Calculated properties

Within r2SCAN+rVV10, a free-standing (-111) slab of monoclinic (P21/c) ZrO2 with 5 cation layers (with 4 × (O replaced by 2 F) on each face per 44 Å² cell) (remark: not checked against measurements) is found to have a surface stress along the cell's 6.76 Å edge (positive if tensile) of -0.43 N/m, a surface stress perpendicular to the cell's 6.76 Å edge (positive if tensile) of -1.30 N/m and a magnitude of the shear surface stress along the cell's 6.76 Å edge of 0.62 N/m.